crystal	system	theory	remark	frozen-geometry removal energy E_rem of neutral H [eV]
Si(100)-(2×1), with one H on each dimer atom	recoil ejection of H from the surface, kick 25° from the outward normal at a random open azimuth to the H atom, which has 1 H-Si bond to the surface and is outermost, 1.18 nm² cell at 0 K	r²SCAN+rVV10 on r²SCAN geometries	the same calculation in r2SCAN missed its lab check on differences between elements' cohesive energies	3.52